Simulation summary

* SiO2/Si(110) interface, Si atom (bonded to 3 Si at 2.35 to 2.42 Å; 2.1 Å from the defect's centre; 4.9 Å into the Si from the interface) at a Si vacancy (charge -2; 4.8 Å into the Si from the interface) in a stack: DFT-HSE06 (remark: one small model of the interface) ground-state intrinsic atomic orbital (IAO) charge on the silicon atom -0.13 e